Simulation summary

Within SevenNet-0 (machine-learned potential), neptunium tetrafluoride (I4$_1$/amd) (remark: doubtful: it relaxed to a cell whose proportions differ from the given one's by over 8%) is found to have a second-order elastic constant C$_{44}$ of 7.24 GPa, a Poisson's ratio from the Hill-averaged bulk and shear moduli of 0.338, a longitudinal acoustic velocity (polycrystalline average) of 2.730 km/s, a transverse wave speed c$_T$ in a polycrystalline solid of 1.350 km/s and a Debye temperature derived from elastic moduli of 181.8 K. ordered Mg$_{0.5}$Cd$_{0.5}$TlF$_3$ (P4/mmm) was studied in PET-MAD-S 1.6 (machine-learned potential), where its second-order elastic constant C$_{44}$ equals 21.85 GPa, its Poisson's ratio from the Hill-averaged bulk and shear moduli equals 0.326, its longitudinal acoustic velocity (polycrystalline average) equals 3.908 km/s, its transverse wave speed c$_T$ in a polycrystalline solid equals 1.985 km/s and its Debye temperature derived from elastic moduli equals 266.1 K. Within PET-OMat-S (machine-learned potential), MnAg$_2$Ga (P4/mmm) is found to have a second-order elastic constant C$_{44}$ of 36.57 GPa, a highest phonon frequency at q = 0 for the cell used in the calculation of 179.9 cm^-1 and a Poisson's ratio from the Hill-averaged bulk and shear moduli of 0.366. Ba7Sb3N2 (I4/mmm) was studied in PET-MAD-S 1.6 (machine-learned potential), where its second-order elastic constant C$_{44}$ equals 18.39 GPa, its Poisson's ratio from the Hill-averaged bulk and shear moduli equals 0.286, its longitudinal acoustic velocity (polycrystalline average) equals 3.413 km/s, its transverse wave speed c$_T$ in a polycrystalline solid equals 1.867 km/s and its Debye temperature derived from elastic moduli equals 189.1 K.